Calculated properties

A surface In atom (bonded to 3 As, and to F of the adsorbate; 0.4 Å below the adsorbate-free surface's top heavy atom) beside the adsorbed product of the step WF6 → WF5* + F* on clean InAs(110) (coverage 0.64 per nm²) was studied in r2SCAN ΔSCF on r2SCAN+rVV10 geometries (remark: its lab check passed, but had no case like this; its calibration, in a metal, may not carry over; the product may have lower forms), where its In 3d5/2 binding energy (referenced to the vacuum level of the adsorbate-free surface, calibrated to one measured line) equals 448.95 eV.